r2SCAN-D4//ωB97X-D3(BJ) predicts that the gas-phase dissociative ionization e⁻ + HfCp2Me → HfCp2⁺ + CH3 + 2 e⁻ (remark: not checked against measurements) has a thermochemical threshold E_th(0 K) of 8.39 eV.

B2GP-PLYP-D3(BJ)//ωB97X-D3(BJ) predicts that dissociative electron attachment to gas-phase WClBr yielding Br⁻ and WCl (remark: not checked against measurements; a ground state's spin is unsure) has a thermochemical threshold E_th(0 K) of 0.78 eV.